r2SCAN run on LaMgAl4 (P6/mmm) finished: shear modulus = 40.2 GPa, Young's modulus = 100 GPa, Poisson ratio = 0.25, density = 3.52 g/cm³, hydrostatic bulk modulus = 66.5 GPa, universal anisotropy index = 0.41
r2SCAN run on CrPd9Al2 (P4/mmm) finished: shear modulus = 56.0 GPa, Young's modulus = 152 GPa, Poisson ratio = 0.36, density = 10.1 g/cm³, hydrostatic bulk modulus = 176 GPa, universal anisotropy index = 1.8
r2SCAN run on Zr3CuAl3Ge2 (P-62m) finished: shear modulus = 74.0 GPa, Young's modulus = 186 GPa, Poisson ratio = 0.26, density = 6.10 g/cm³, hydrostatic bulk modulus = 129 GPa, universal anisotropy index = 0.34
r²SCAN+rVV10 run on C8H5NO8U (C2/c) finished: shear modulus = 12.5 GPa, Young's modulus = 32.7 GPa, Poisson ratio = 0.31, density = 3.14 g/cm³, hydrostatic bulk modulus = 18.1 GPa, universal anisotropy index = 11
r2SCAN run on HfNi9Zn2 (P4/mmm) finished: shear modulus = 84.2 GPa, Young's modulus = 221 GPa, Poisson ratio = 0.31, density = 10 g/cm³, hydrostatic bulk modulus = 194 GPa, universal anisotropy index = 1.3
r2SCAN run on Sc2CrB6 (Pbam) finished: shear modulus = 212 GPa, Young's modulus = 476 GPa, Poisson ratio = 0.12, density = 4.09 g/cm³, hydrostatic bulk modulus = 208 GPa, universal anisotropy index = 0.07
r2SCAN run on Cu3NbTeSe3 (R3m) finished: shear modulus = 24.9 GPa, Young's modulus = 61.2 GPa, Poisson ratio = 0.23, density = 5.69 g/cm³, hydrostatic bulk modulus = 37.8 GPa, universal anisotropy index = 0.14
r2SCAN run on AgSn2(PO4)3 (R-3c) finished: shear modulus = 57.1 GPa, Young's modulus = 151 GPa, Poisson ratio = 0.32, density = 4.28 g/cm³, hydrostatic bulk modulus = 137 GPa, universal anisotropy index = 0.14
r2SCAN run on TiIrPt2 (P4/mmm) finished: shear modulus = 149 GPa, Young's modulus = 381 GPa, Poisson ratio = 0.27, density = 17.8 g/cm³, hydrostatic bulk modulus = 282 GPa, universal anisotropy index = 0.26
r²SCAN+rVV10 run on Ba3Se2S (Immm) finished: shear modulus = 24.5 GPa, Young's modulus = 61.6 GPa, Poisson ratio = 0.26, density = 4.77 g/cm³, hydrostatic bulk modulus = 42.4 GPa, universal anisotropy index = 1.1
r2SCAN run on Ge3Se4 (C2/m) finished: shear modulus = 23.5 GPa, Young's modulus = 61.1 GPa, Poisson ratio = 0.30, density = 5.50 g/cm³, hydrostatic bulk modulus = 50.7 GPa, universal anisotropy index = 0.49
r2SCAN run on Mg6PtAu2 (Immm) finished: shear modulus = 16.1 GPa, Young's modulus = 44.4 GPa, Poisson ratio = 0.38, density = 6.38 g/cm³, hydrostatic bulk modulus = 63.9 GPa, universal anisotropy index = 0.21